With AM05, we obtain for CdInAsS (space group R3m) (remark: without LO-TO splitting) a highest phonon wavenumber at q = 0 (without LO–TO splitting) of 266 cm-1.

With MVS, we obtain for CsLiZrF6 (space group P312) a calculated band gap Eg of 7.82 eV.

With SevenNet-0 (machine-learned potential), we obtain for CoNi2AgAl4 (space group P4/mmm) a bulk modulus of 142 GPa.

Calculations on AgAlTe2 (space group Pmn21) (+1.6% biaxial strain in the (100) plane) with PBEsol (remark: without LO-TO splitting) yield a highest phonon wavenumber at q = 0 (without LO–TO splitting) of 344 cm-1.

Calculations on Cd₄SnSiO₈ (space group F4̄3m) with HSE06 yield a calculated band gap Eg of 2.22 eV.

With r2SCAN, we obtain for BaMgB2O5 (space group C2) (+1% biaxial strain in the (100) plane, other dimensions held) a minimum optical phonon frequency ω_min at the Γ point (imaginary modes negative) of 104.2 cm-1.

Calculations on Rh2ZnAl (space group Fm-3m) (+2% uniaxial strain along [001]) with LDA (remark: without LO-TO splitting) yield a highest phonon wavenumber at q = 0 (without LO–TO splitting) of 309 cm-1.

With sX-LDA, we obtain for YSeI (space group Pmmn) (-3% biaxial strain in the (001) plane, other dimensions held) a calculated band gap Eg of 2.34 eV.